DFT results

Q: What does MACE-MPA-0 (machine-learned potential) give for Ti4Mn3Ru [Pmmm]?
A: The lowest zone-center optical phonon frequency (negative if imaginary) is 112.5 1/cm.

Task: estimate the GFN1-xTB (tight binding) result for NbMoSe4 [Cmm2, no. 35] (remark: doubtful: it relaxed to a cell whose proportions differ from the given one's by over 8%).
Answer: lowest zone-center optical phonon frequency (negative if imaginary) 83.38 1/cm

Q: What does r2SCAN meta-GGA give for Sr4Bi2S [I4/mmm, no. 139]?
A: The lowest zone-center optical phonon frequency (negative if imaginary) is 15.71 1/cm.

Q: What does PET-OMat-S (machine-learned potential) give for CaAgBi [P-6m2]?
A: The lowest zone-center optical phonon frequency (negative if imaginary) is -50.78 1/cm.

Q: What does DFT (PBEsol) give for dipotassium trisulfide [Cmc21, no. 36]?
A: The lowest zone-center optical phonon frequency (negative if imaginary) is 62.32 1/cm, the ⟨ε_∞⟩ is 4.386 and the direction-averaged n(0) is 2.094.

Task: estimate the DFT-LDA result for HfNb2Cu [P4/mmm, no. 123].
Answer: lowest zone-center optical phonon frequency (negative if imaginary) 79.44 1/cm

Q: What does DFT-LDA give for Hf2TiV2Se10 [P-3m1]?
A: The lowest zone-center optical phonon frequency (negative if imaginary) is 17.96 1/cm.

Task: estimate the MACE-MPA-0 (machine-learned potential) result for PtNi7 [P-6m2].
Answer: lowest zone-center optical phonon frequency (negative if imaginary) 101.4 1/cm

Task: estimate the MACE-MPA-0 (machine-learned potential) result for Ge4SnS4Te [R3m, no. 160] (remark: doubtful: it relaxed to a cell whose proportions differ from the given one's by over 8%).
Answer: lowest zone-center optical phonon frequency (negative if imaginary) 31.88 1/cm

Q: What does optB88-vdW give for La2AlSi [Amm2, no. 38]?
A: The lowest zone-center optical phonon frequency (negative if imaginary) is 70.73 1/cm.

Task: estimate the PET-OMat-S+D3(BJ) (machine-learned potential) result for ZrSiS [P4/nmm].
Answer: lowest zone-center optical phonon frequency (negative if imaginary) 140.1 1/cm

Task: estimate the DFT (PBEsol) result for Hf3TaBi2As2 [P3m1, no. 156].
Answer: lowest zone-center optical phonon frequency (negative if imaginary) 67.71 1/cm

Task: estimate the HSE06 hybrid DFT result for Cd2Ga3AlIn2 [C2/m, no. 12].
Answer: lowest zone-center optical phonon frequency (negative if imaginary) 12.45 1/cm

Task: estimate the PET-OMat-S (machine-learned potential) result for Co2Ag [I4/mmm, no. 139].
Answer: lowest zone-center optical phonon frequency (negative if imaginary) 110.1 1/cm

Task: estimate the PET-OMat-S (machine-learned potential) result for Ir3PtPd3Al [C2/c, no. 15].
Answer: lowest zone-center optical phonon frequency (negative if imaginary) 62.29 1/cm

Q: What does DFT (PBEsol) give for Al8PAs3Sb4 [C2, no. 5]?
A: The lowest zone-center optical phonon frequency (negative if imaginary) is 55.75 1/cm.

Task: estimate the DFT (PBEsol) result for Ba3La6CoRu2 [P-31m].
Answer: lowest zone-center optical phonon frequency (negative if imaginary) 21.06 1/cm

Q: What does PET-OMat-S (machine-learned potential) give for CaLaPt2Ni6B2 [P6/mmm, no. 191]?
A: The lowest zone-center optical phonon frequency (negative if imaginary) is 62.69 1/cm.

Q: What does DFT (PBEsol) give for Co2Pd2Ni [I4mm, no. 107]?
A: The lowest zone-center optical phonon frequency (negative if imaginary) is 106.9 1/cm.

Q: What does SevenNet-l3i5 (machine-learned potential) give for ZnSc2SnO6 [R3, no. 146]?
A: The lowest zone-center optical phonon frequency (negative if imaginary) is 88.16 1/cm.

Q: What does SevenNet-0 (machine-learned potential) give for AgLi2AcBi2 [P-3m1, no. 164]?
A: The lowest zone-center optical phonon frequency (negative if imaginary) is 26.75 1/cm.

Q: What does HSEsol give for VFeGa [I4mm, no. 107]?
A: The lowest zone-center optical phonon frequency (negative if imaginary) is 179.1 1/cm.

Task: estimate the SevenNet-l3i5 (machine-learned potential) result for Ti5Ru7 [P-3m1, no. 164].
Answer: lowest zone-center optical phonon frequency (negative if imaginary) -32.91 1/cm

Task: estimate the PET-OMat-S+D3(BJ) (machine-learned potential) result for Cs2SCl2Br4 [I4/mmm, no. 139].
Answer: lowest zone-center optical phonon frequency (negative if imaginary) 39.05 1/cm

Task: estimate the PET-OMAD-S (machine-learned potential) result for Na2LiWO3Cl3 [R3, no. 146].
Answer: lowest zone-center optical phonon frequency (negative if imaginary) 37.22 1/cm

Task: estimate the SevenNet-0 (machine-learned potential) result for BaCa2ZnSi2O8 [P-3m1, no. 164].
Answer: lowest zone-center optical phonon frequency (negative if imaginary) -176.6 1/cm

Task: estimate the SevenNet-0 (machine-learned potential) result for potassium antimony hexafluoride [Fm-3m, no. 225].
Answer: lowest zone-center optical phonon frequency (negative if imaginary) -74.95 1/cm

Q: What does HSE06 hybrid DFT give for TiNiCu2 [P4/nmm, no. 129]?
A: The lowest zone-center optical phonon frequency (negative if imaginary) is 90.42 1/cm.

Task: estimate the DFT (PBEsol) result for Pb2GeTe4 [P21/m].
Answer: lowest zone-center optical phonon frequency (negative if imaginary) -50.77 1/cm

Q: What does PET-MAD-S 1.6 (machine-learned potential) give for MgTi4N5 [Immm, no. 71]?
A: The lowest zone-center optical phonon frequency (negative if imaginary) is 181.9 1/cm.

Task: estimate the MACE-MPA-0 (machine-learned potential) result for MgAl2PbO6 [R3, no. 146].
Answer: lowest zone-center optical phonon frequency (negative if imaginary) 156.1 1/cm

Q: What does SevenNet-l3i5 (machine-learned potential) give for V2Pt6B [Fm-3m, no. 225]?
A: The lowest zone-center optical phonon frequency (negative if imaginary) is 20.70 1/cm.